Calculated properties

When F incorporated on the O sublattice in rock-salt ZnO [Fm-3m, cubic] (1 out of 16) is calculated with AM05 (remark: doubtful: it includes the strain energy of another functional's geometry), the substitution energy is 0.5 eV.
We ran DFT (PBE) on Al incorporated on the Sn sublattice in BeSnAs<sub>2</sub> [R3m, rhombohedral] (1 out of 7) and found that its substitution energy is -0.5 eV.
When Ge substituting for Al in MnAl12 [Im-3] (1 in 24) is calculated with PET-OMat-S (machine-learned potential), the substitution energy is 0.4 eV.
We ran PBE+D3(BJ) on As incorporated on the Sn sublattice in GeSiCSn [R3m, rhombohedral] (1 out of 7) and found that its substitution energy is 1.6 eV.
When Sn substituting for P in Al2AsP [P-4m2] (1 in 8) is calculated with DFT (PBEsol), the substitution energy is 2.7 eV.
When P incorporated on the S sublattice (next to 1 Hf and 2 Sn) in HfSnS<sub>4</sub> [Imma, orthorhombic] (1 out of 16) is calculated with DFT (PBE), the substitution energy is 1.9 eV.
We ran MACE-MPA-0 (machine-learned potential) on Ag substituting for Cd in CdZn7S8 [P3m1] (1 in 4) and found that its substitution energy is 1.4 eV.
We ran rev-vdW-DF2 on Sb incorporated on the Te sublattice (site 2 of 4) in WMo<sub>3</sub>Te<sub>8</sub> [P-6m2, hexagonal] (1 out of 24) (remark: doubtful: it includes the strain energy of another functional's geometry) and found that its substitution energy is 1.1 eV.